Formula & Symmetry & Theory & Convex hull distance ΔE$_{hull}$ [meV per atom] & Cohesive energy (E$_{coh}$) [eV atom⁻¹] & Density [g/cm3] \\
\hline
Nb$_2$AsS$_{10}$ & #18 & r2SCAN+rVV10 & 37 & 4.24 & 2.91 \\
InAlSe$_3$ & #36 & r2SCAN+rVV10 & 8 & 3.74 & 4.90 \\